formula; space group; system; theory; remark; electronic DOS in a window of about ±0.4 eV centered on the Fermi energy [states/eV per atom]
orthorhombic Si5C7; Amm2, #38; external pressure of 0.5 GPa; LDA; doubtful; 0.175
monoclinic In3Cu5O4; Pm, #6; -; PBE; -; 0.116